Calculated properties

r²SCAN + T-matrix and Boltzmann transport predicts that the point defect Cl_i in zinc-blende BP [F-43m] (q = +1, defect density 1×10²⁰ cm⁻³, RTA at 300 K, without phonon-carrier scattering) (remark: this method missed its lab check on dopants that give free carriers) has a phonon frequency (below which 50% of the heat is carried) of 4.0 THz and a phonon mean free path (below which 50% of the heat is carried) of 490 nm.